{"compound": "wurtzite GaN", "space_group": "P6₃mc", "system": "Li–Mn defect pair (Liᵢ–Mn_Ga), charge 0, spin 5/2, about Cs symmetry, nucleus: Ga with 4 N at 1.90 to 2.02 Å and 1 Li at 2.33 Å, 3.42 Å from the atom with the most spin, mean of 2 alike", "method": "DFT-HSE06", "remark": "the isotropic part lacks core polarization", "isotropic hyperfine parameter a(⁶⁹Ga) [MHz]": 12.0, "axial hyperfine coupling constant b of ⁶⁹Ga (with A∥ = a + 2b) [MHz]": 0.69}